Computed values

At the PBEsol (partly with r²SCAN force constants) + T-matrix level, the point defect Mo_Al in aluminum nitride (AlN) (q = -1, spin state 2S = 4) (remark: not checked against measurements; the defect's scattering is probably a little low; a charged defect's resonance can depend on the cell's size; leaves out scattering by the defect's spin or reorientation; rough, as an atom is too loosely held to be harmonic; rough, as its distortion may be an artifact of one k-point) shows a lowest resonant phonon-scattering frequency (sharp or broad, from the scattering phase shifts) of 1.4 THz.

At the r²SCAN + T-matrix level, the point defect Cd_C in 4H-silicon carbide (4H, C(h) site, neutral charge state, 2 unpaired electrons) (remark: not checked against measurements; leaves out scattering by the defect's spin or reorientation) shows a lowest resonant phonon-scattering frequency (sharp or broad, from the scattering phase shifts) of 2.8 THz.